- CdPbAs2 (space group P-4m2), on the lattice of CdSnAs2: DFT-LDA DOS within ~0.2 eV of E_F 0.124 states/eV per atom
- Ge3Te4 (space group R-3m): rVV10 (remark: doubtful) DOS within ~0.2 eV of E_F 0.641 states/eV per atom
- Hf2ZrNbN4 (space group Pmmm): vdW-DF-cx DOS within ~0.2 eV of E_F 0.332 states/eV per atom
- MgCuPdAu (space group Pmmm), on the lattice of MgPtPdAu: DFT (PBEsol) DOS within ~0.2 eV of E_F 0.245 states/eV per atom, average Fermi velocity 8.008 10⁵ m/s, directionally averaged bare plasma frequency 5.645 eV, ρ_0λ averaged over transport directions 15.28 10⁻¹⁶ Ω m²